Q: What does r²SCAN+rVV10 give for ZrSbAs in Pnnm?
A: The theoretical density is 7.25 g/cm3, the energy above the convex hull of competing phases is 111 meV per atom, the cohesion energy is 4.74 eV/atom and the DOS at EF is 0.19 per eV per atom.

Q: What does r²SCAN+rVV10 give for Zn3AlSb3 in Pmn2_1, No. 31?
A: The magnetic moment per atom is 0.00 μ_B/atom.

Q: What does r2SCAN give for SrHfSnS5 in C2/m, No. 12?
A: The atomic volume is 23.3 Å³ per atom.

Q: What does r²SCAN+rVV10 give for BiMoSbSe5 in P2_1/c, No. 14?
A: The atomic volume is 25.9 Å³ per atom.

Q: What does r2SCAN give for Mn3IrCu3Te in C2/m, No. 12?
A: The shear modulus G is 42 GPa and the Young's modulus (Y) is 113 GPa.

Q: What does r²SCAN+U+rVV10 give for MnSnVO6 in Pca2_1, No. 29?
A: The computed Eg^dir is 0.44 eV.

Q: What does r2SCAN give for MgGa2GeO6 in C2/c, No. 15?
A: The theoretical density is 5.20 g/cm3 and the cohesion energy is 5.04 eV/atom.

Task: estimate the r²SCAN+U result for Lu2NiO5 in Pbam, No. 55.
Answer: theoretical density 8.71 g/cm3 and energy above the convex hull of competing phases 113 meV per atom